DFT results

Compound, Symmetry, Functional, Calculated VBM–CBM gap [eV]
NaSi2N3, Cmc21, hybrid DFT (HSE06), 5.74